Simulation summary

- Zr2CoGe (P21/m, No. 11), (001) face, film 20.6 angstroms in thickness: vdW-DF-cx (remark: doubtful: it includes the strain energy of another functional's geometry) surface energy 2.08 J/m^2
- Rh2B (Pnma, No. 62), (010) face, film 5.7 angstroms in thickness: HSE06 (remark: doubtful: it includes the strain energy of another functional's geometry) surface energy 1.96 J/m^2
- Sc2RuZn2 (I4/mmm, No. 139), (101) face, film 12.6 angstroms in thickness: PBEsol surface energy 1.90 J/m^2
- BiO2 (C2/c, No. 15), (001) face, film 11.9 angstroms in thickness: PBEsol+D3(BJ) (remark: doubtful: it includes the strain energy of another functional's geometry) surface energy 1.49 J/m^2
- Rh3Ga (I4/mmm), (100) surface, 7.7 Å film: PET-MAD-S 1.6 (machine-learned potential) surface energy 2.15 J/m^2
- Hf2Ni3Cu4 (C2/m), (001) surface, 18.1 Å film: r2SCAN+rVV10 surface energy 2.11 J/m^2
- TaWMo4Al2 (R-3m), (11-20) surface, 11.1 Å film: SOGGA (remark: doubtful: it includes the strain energy of another functional's geometry) surface energy 2.67 J/m^2
- InGa2AlSe6 (C2/c, No. 15), (001) face, film 6.5 angstroms in thickness: LDA (remark: doubtful: it includes the strain energy of another functional's geometry) surface energy 0.34 J/m^2
- Fe4IrAl5 (P4/mmm, No. 123), (110) face, film 6.1 angstroms in thickness: PBEsol surface energy 2.37 J/m^2
- GeTe2 (C2/c, No. 15), (001) face, film 14.4 angstroms in thickness: PBEsol surface energy 0.38 J/m^2
- CaTl2Br4 (C2/m, No. 12), (100) face, film 12.2 angstroms in thickness: SevenNet-0 (machine-learned potential) surface energy 0.05 J/m^2
- ZrV2 (P63/mmc, No. 194), (10-10) face, film 8.9 angstroms in thickness: PBEsol surface energy 2.17 J/m^2